Computed values

HSE06 run on Bi2CuK4Rb in R-3m, rhombohedral finished: ΔEf = -0.4 eV atom⁻¹
HSE06 run on TlKC2O6 in R-3, rhombohedral (remark: doubtful: it includes the strain energy of another functional's geometry) finished: ΔEf = -1.4 eV atom⁻¹
PBEsol run on Ba2PbAsBi in Cmc2_1, orthorhombic finished: ΔEf = -0.8 eV atom⁻¹
HSE06 run on Sn2Cu2Ca in Cmcm, orthorhombic (remark: doubtful: it includes the strain energy of another functional's geometry) finished: ΔEf = -0.3 eV atom⁻¹
PBEsol run on Ba4SbTe2I in P2, monoclinic (remark: doubtful: it relaxed to a cell whose proportions differ from the given one's by over 8%) finished: ΔEf = -1.6 eV atom⁻¹
LAK run on AlCo3MoTi3 in P-6m2, hexagonal (remark: doubtful: it includes the strain energy of another functional's geometry) finished: ΔEf = 0.2 eV atom⁻¹
r2SCAN run on Al3Ni2 in I4/mmm, tetragonal finished: ΔEf = -0.5 eV atom⁻¹ [measured: Al3Ni2 (hexagonal, P-3m1): formation enthalpy -282.4 kJ/mol, or -0.5854 eV/atom (298 K)]
PBEsol run on In3CuZr4 in P4/mmm, tetragonal finished: ΔEf = -0.3 eV atom⁻¹
PBEsol run on Al5AgTi4 in P4/mmm, tetragonal finished: ΔEf = -0.4 eV atom⁻¹
PBEsol run on Pt4Ni4Ga in I4/mmm finished: ΔEf = -0.2 eV atom⁻¹
LAK run on GaPt2Mg in Fm-3m, cubic finished: ΔEf = -0.7 eV atom⁻¹
MS1 run on BiHf2Sb3 in Fmm2, orthorhombic (remark: doubtful: it includes the strain energy of another functional's geometry) finished: ΔEf = -0.4 eV atom⁻¹
MACE-MPA-0 (machine-learned potential) run on K2TlPO4 in Imm2 finished: ΔEf = -2.1 eV atom⁻¹
r2SCAN run on Ni3MnTe2Se2 in Cmm2, orthorhombic finished: ΔEf = -0.2 eV atom⁻¹
LDA run on CoAu3Al4 in P-3m1 finished: ΔEf = -0.4 eV atom⁻¹
r2SCAN run on ZnAuIr2Ba4 in P-6m2, hexagonal finished: ΔEf = -0.3 eV atom⁻¹